Relaxed structures from a DFT study of CoSi2 (Fm-3m); fluorite-type structure, in shear on (110) along [001]

They can include metastable forms, forms that only their symmetry keeps from distorting, and reference structures, such as a clean host or a free molecule. Many lattices were held, and may come from another functional.

The crystal (CoSi2), relaxed in r2SCAN with its shear strain held at 1.4% and its other strains free:
{"group": "C2/m", "cell": {"a": 6.463, "b": 3.757, "c": 3.759, "beta": 124.75}, "sites": [["Co", "2a", 0, 0, 0], ["Si", "4i", 0.2499, 0, 0.7469]]}

The crystal (CoSi2), relaxed in r2SCAN with its shear strain held at 3.5% and its other strains free:
{"group": "C2/m", "cell": {"a": 6.395, "b": 3.758, "c": 3.768, "beta": 124.08}, "sites": [["Co", "2a", 0, 0, 0], ["Si", "4i", 0.2497, 0, 0.7421]]}

The crystal (CoSi2), relaxed in r2SCAN with its shear strain held at 7% and its other strains free:
{"group": "C2/m", "cell": {"a": 6.274, "b": 3.763, "c": 3.798, "beta": 123.18}, "sites": [["Co", "2a", 0, 0, 0], ["Si", "4i", 0.2488, 0, 0.7333]]}

The crystal (CoSi2), relaxed in r2SCAN with its shear strain held at 10.5% and its other strains free:
{"group": "C2/m", "cell": {"a": 6.156, "b": 3.768, "c": 3.839, "beta": 122.45}, "sites": [["Co", "2a", 0, 0, 0], ["Si", "4i", 0.2478, 0, 0.7239]]}

The crystal (CoSi2), relaxed in r2SCAN with its shear strain held at 14% and its other strains free:
{"group": "C2/m", "cell": {"a": 6.049, "b": 3.766, "c": 3.893, "beta": 121.86}, "sites": [["Co", "2a", 0, 0, 0], ["Si", "4i", 0.2463, 0, 0.7144]]}

The crystal (CoSi2), relaxed in r2SCAN with its shear strain held at 17.5% and its other strains free:
{"group": "C2/m", "cell": {"a": 5.957, "b": 3.759, "c": 3.946, "beta": 121.19}, "sites": [["Co", "2a", 0, 0, 0], ["Si", "4i", 0.2451, 0, 0.7065]]}

The crystal (CoSi2), relaxed in r2SCAN with its shear strain held at 21% and its other strains free:
{"group": "C2/m", "cell": {"a": 5.839, "b": 3.777, "c": 3.984, "beta": 120.56}, "sites": [["Co", "2a", 0, 0, 0], ["Si", "4i", 0.2467, 0, 0.7032]]}

The crystal (CoSi2), relaxed in r2SCAN with its shear strain held at 24.5% and its other strains free:
{"group": "C2/m", "cell": {"a": 5.723, "b": 3.793, "c": 4.028, "beta": 120.04}, "sites": [["Co", "2a", 0, 0, 0], ["Si", "4i", 0.2485, 0, 0.7]]}

The crystal (CoSi2), relaxed in r2SCAN with its shear strain held at 28% and its other strains free:
{"group": "C2/m", "cell": {"a": 5.612, "b": 3.807, "c": 4.075, "beta": 119.59}, "sites": [["Co", "2a", 0, 0, 0], ["Si", "4i", 0.2496, 0.5, 0.3029]]}

The crystal (CoSi2), relaxed in r2SCAN with its shear strain held at 31.5% and its other strains free:
{"group": "C2/m", "cell": {"a": 5.496, "b": 3.827, "c": 4.127, "beta": 119.34}, "sites": [["Co", "2a", 0, 0, 0], ["Si", "4i", 0.2471, 0.5, 0.3054]]}

The crystal (CoSi2), relaxed in r2SCAN with its shear strain held at 15.75% and its other strains free:
{"group": "C2/m", "cell": {"a": 6.009, "b": 3.758, "c": 3.923, "beta": 121.52}, "sites": [["Co", "2a", 0, 0, 0], ["Si", "4i", 0.2451, 0, 0.7096]]}

The crystal (CoSi2), relaxed in r2SCAN with its shear strain held at 16.63% and its other strains free:
{"group": "C2/m", "cell": {"a": 5.985, "b": 3.756, "c": 3.936, "beta": 121.35}, "sites": [["Co", "2a", 0, 0, 0], ["Si", "4i", 0.2449, 0, 0.7077]]}

The crystal (CoSi2), relaxed in r2SCAN with its shear strain held at 14.87% and its other strains free:
{"group": "C2/m", "cell": {"a": 6.03, "b": 3.761, "c": 3.908, "beta": 121.69}, "sites": [["Co", "2a", 0, 0, 0], ["Si", "4i", 0.2456, 0, 0.7118]]}

The crystal (CoSi2), relaxed in r2SCAN with its shear strain held at 38.5% and its other strains free:
{"group": "C2/m", "cell": {"a": 5.208, "b": 3.925, "c": 4.214, "beta": 119.39}, "sites": [["Co", "2a", 0, 0, 0], ["Si", "4i", 0.2363, 0.5, 0.3119]]}

The crystal (CoSi2), relaxed in r2SCAN with its shear strain held at 35% and its other strains free:
{"group": "C2/m", "cell": {"a": 5.368, "b": 3.86, "c": 4.177, "beta": 119.26}, "sites": [["Co", "2a", 0, 0, 0], ["Si", "4i", 0.2433, 0.5, 0.3083]]}

The crystal (CoSi2), relaxed in r2SCAN with its shear strain held at 42% and its other strains free:
{"group": "C2/m", "cell": {"a": 4.586, "b": 4.473, "c": 4.1, "beta": 122.98}, "sites": [["Co", "2a", 0, 0, 0], ["Si", "4i", 0.1687, 0.5, 0.3317]]}

The crystal (CoSi2), relaxed in PBEsol with its shear strain held at 1.4% and its other strains free:
{"group": "C2/m", "cell": {"a": 6.466, "b": 3.758, "c": 3.76, "beta": 124.75}, "sites": [["Co", "2a", 0, 0, 0], ["Si", "4i", 0.2499, 0, 0.747]]}

The crystal (CoSi2), relaxed in PBEsol with its shear strain held at 3.5% and its other strains free:
{"group": "C2/m", "cell": {"a": 6.397, "b": 3.759, "c": 3.769, "beta": 124.08}, "sites": [["Co", "2a", 0, 0, 0], ["Si", "4i", 0.2497, 0, 0.7424]]}

The crystal (CoSi2), relaxed in PBEsol with its shear strain held at 7% and its other strains free:
{"group": "C2/m", "cell": {"a": 6.276, "b": 3.765, "c": 3.798, "beta": 123.16}, "sites": [["Co", "2a", 0, 0, 0], ["Si", "4i", 0.2491, 0, 0.734]]}

The crystal (CoSi2), relaxed in PBEsol with its shear strain held at 10.5% and its other strains free:
{"group": "C2/m", "cell": {"a": 6.154, "b": 3.773, "c": 3.838, "beta": 122.44}, "sites": [["Co", "2a", 0, 0, 0], ["Si", "4i", 0.2484, 0, 0.7253]]}

The crystal (CoSi2), relaxed in PBEsol with its shear strain held at 14% and its other strains free:
{"group": "C2/m", "cell": {"a": 6.05, "b": 3.769, "c": 3.891, "beta": 121.82}, "sites": [["Co", "2a", 0, 0, 0], ["Si", "4i", 0.2471, 0, 0.7165]]}

The crystal (CoSi2), relaxed in PBEsol with its shear strain held at 17.5% and its other strains free:
{"group": "C2/m", "cell": {"a": 5.951, "b": 3.764, "c": 3.941, "beta": 121.16}, "sites": [["Co", "2a", 0, 0, 0], ["Si", "4i", 0.2465, 0, 0.7095]]}

The crystal (CoSi2), relaxed in PBEsol with its shear strain held at 21% and its other strains free:
{"group": "C2/m", "cell": {"a": 5.831, "b": 3.782, "c": 3.979, "beta": 120.55}, "sites": [["Co", "2a", 0, 0, 0], ["Si", "4i", 0.2482, 0, 0.7061]]}

The crystal (CoSi2), relaxed in PBEsol with its shear strain held at 24.5% and its other strains free:
{"group": "C2/m", "cell": {"a": 5.713, "b": 3.799, "c": 4.022, "beta": 120.02}, "sites": [["Co", "2a", 0, 0, 0], ["Si", "4i", 0.2499, 0, 0.7027]]}

The crystal (CoSi2), relaxed in PBEsol with its shear strain held at 28% and its other strains free:
{"group": "C2/m", "cell": {"a": 5.594, "b": 3.819, "c": 4.067, "beta": 119.62}, "sites": [["Co", "2a", 0, 0, 0], ["Si", "4i", 0.2477, 0.5, 0.3]]}

The crystal (CoSi2), relaxed in PBEsol with its shear strain held at 31.5% and its other strains free:
{"group": "C2/m", "cell": {"a": 5.469, "b": 3.848, "c": 4.114, "beta": 119.36}, "sites": [["Co", "2a", 0, 0, 0], ["Si", "4i", 0.2444, 0.5, 0.303]]}

The crystal (CoSi2), relaxed in PBEsol with its shear strain held at 35% and its other strains free:
{"group": "C2/m", "cell": {"a": 5.321, "b": 3.9, "c": 4.147, "beta": 119.16}, "sites": [["Co", "2a", 0, 0, 0], ["Si", "4i", 0.2391, 0.5, 0.3073]]}

The crystal (CoSi2), relaxed in PBEsol with its shear strain held at 38.5% and its other strains free:
{"group": "C2/m", "cell": {"a": 4.724, "b": 4.412, "c": 4.045, "beta": 122.15}, "sites": [["Co", "2a", 0, 0, 0], ["Si", "4i", 0.1819, 0.5, 0.3309]]}

The crystal (CoSi2), relaxed in PBEsol with its shear strain held at 33.25% and its other strains free:
{"group": "C2/m", "cell": {"a": 5.393, "b": 3.874, "c": 4.129, "beta": 119.24}, "sites": [["Co", "2a", 0, 0, 0], ["Si", "4i", 0.2419, 0.5, 0.3054]]}

The crystal (CoSi2), relaxed in PBEsol with its shear strain held at 15.75% and its other strains free:
{"group": "C2/m", "cell": {"a": 6.003, "b": 3.764, "c": 3.918, "beta": 121.49}, "sites": [["Co", "2a", 0, 0, 0], ["Si", "4i", 0.2465, 0, 0.7125]]}

The crystal (CoSi2), relaxed in RPBE with its shear strain held at 1.4% and its other strains free:
{"group": "C2/m", "cell": {"a": 6.552, "b": 3.808, "c": 3.81, "beta": 124.75}, "sites": [["Co", "2a", 0, 0, 0], ["Si", "4i", 0.2499, 0, 0.7468]]}

The crystal (CoSi2), relaxed in RPBE with its shear strain held at 3.5% and its other strains free:
{"group": "C2/m", "cell": {"a": 6.483, "b": 3.809, "c": 3.821, "beta": 124.09}, "sites": [["Co", "2a", 0, 0, 0], ["Si", "4i", 0.2496, 0, 0.7418]]}

The crystal (CoSi2), relaxed in RPBE with its shear strain held at 7% and its other strains free:
{"group": "C2/m", "cell": {"a": 6.359, "b": 3.815, "c": 3.853, "beta": 123.22}, "sites": [["Co", "2a", 0, 0, 0], ["Si", "4i", 0.2486, 0, 0.7327]]}

The crystal (CoSi2), relaxed in RPBE with its shear strain held at 10.5% and its other strains free:
{"group": "C2/m", "cell": {"a": 6.242, "b": 3.818, "c": 3.899, "beta": 122.53}, "sites": [["Co", "2a", 0, 0, 0], ["Si", "4i", 0.2473, 0, 0.7228]]}

The crystal (CoSi2), relaxed in RPBE with its shear strain held at 14% and its other strains free:
{"group": "C2/m", "cell": {"a": 6.147, "b": 3.808, "c": 3.957, "beta": 121.88}, "sites": [["Co", "2a", 0, 0, 0], ["Si", "4i", 0.2453, 0, 0.7129]]}

The crystal (CoSi2), relaxed in RPBE with its shear strain held at 17.5% and its other strains free:
{"group": "C2/m", "cell": {"a": 6.044, "b": 3.807, "c": 4.003, "beta": 121.19}, "sites": [["Co", "2a", 0, 0, 0], ["Si", "4i", 0.2448, 0, 0.7063]]}

The crystal (CoSi2), relaxed in RPBE with its shear strain held at 12.25% and its other strains free:
{"group": "C2/m", "cell": {"a": 6.194, "b": 3.813, "c": 3.928, "beta": 122.21}, "sites": [["Co", "2a", 0, 0, 0], ["Si", "4i", 0.2461, 0, 0.7175]]}

The crystal (CoSi2), relaxed in RPBE with its shear strain held at 21% and its other strains free:
{"group": "C2/m", "cell": {"a": 5.923, "b": 3.825, "c": 4.041, "beta": 120.56}, "sites": [["Co", "2a", 0, 0, 0], ["Si", "4i", 0.2465, 0, 0.7031]]}

The crystal (CoSi2), relaxed in RPBE with its shear strain held at 24.5% and its other strains free:
{"group": "C2/m", "cell": {"a": 5.804, "b": 3.843, "c": 4.084, "beta": 120.03}, "sites": [["Co", "2a", 0, 0, 0], ["Si", "4i", 0.2482, 0, 0.6998]]}

The crystal (CoSi2), relaxed in RPBE with its shear strain held at 28% and its other strains free:
{"group": "C2/m", "cell": {"a": 5.69, "b": 3.859, "c": 4.131, "beta": 119.58}, "sites": [["Co", "2a", 0, 0, 0], ["Si", "4i", 0.2498, 0.5, 0.3031]]}

The crystal (CoSi2), relaxed in RPBE with its shear strain held at 31.5% and its other strains free:
{"group": "C2/m", "cell": {"a": 5.568, "b": 3.884, "c": 4.18, "beta": 119.3}, "sites": [["Co", "2a", 0, 0, 0], ["Si", "4i", 0.2469, 0.5, 0.3059]]}

The crystal (CoSi2), relaxed in RPBE with its shear strain held at 35% and its other strains free:
{"group": "C2/m", "cell": {"a": 5.424, "b": 3.935, "c": 4.218, "beta": 119.13}, "sites": [["Co", "2a", 0, 0, 0], ["Si", "4i", 0.2418, 0.5, 0.3095]]}

The crystal (CoSi2), relaxed in RPBE with its shear strain held at 38.5% and its other strains free:
{"group": "C2/m", "cell": {"a": 5.228, "b": 4.029, "c": 4.238, "beta": 119.28}, "sites": [["Co", "2a", 0, 0, 0], ["Si", "4i", 0.2321, 0.5, 0.3144]]}

The crystal (CoSi2), relaxed in RPBE with its shear strain held at 36.75% and its other strains free:
{"group": "C2/m", "cell": {"a": 5.34, "b": 3.971, "c": 4.231, "beta": 119.08}, "sites": [["Co", "2a", 0, 0, 0], ["Si", "4i", 0.2381, 0.5, 0.3117]]}

The crystal (CoSi2), relaxed in RPBE with its shear strain held at 33.55% and its other strains free:
{"group": "C2/m", "cell": {"a": 5.481, "b": 3.915, "c": 4.201, "beta": 119.19}, "sites": [["Co", "2a", 0, 0, 0], ["Si", "4i", 0.2439, 0.5, 0.3082]]}

The crystal (CoSi2), relaxed in RPBE with its shear strain held at 15.75% and its other strains free:
{"group": "C2/m", "cell": {"a": 6.104, "b": 3.801, "c": 3.983, "beta": 121.52}, "sites": [["Co", "2a", 0, 0, 0], ["Si", "4i", 0.2443, 0, 0.7085]]}

The crystal (CoSi2), relaxed in RPBE with its shear strain held at 14.87% and its other strains free:
{"group": "C2/m", "cell": {"a": 6.126, "b": 3.804, "c": 3.97, "beta": 121.71}, "sites": [["Co", "2a", 0, 0, 0], ["Si", "4i", 0.2447, 0, 0.7106]]}
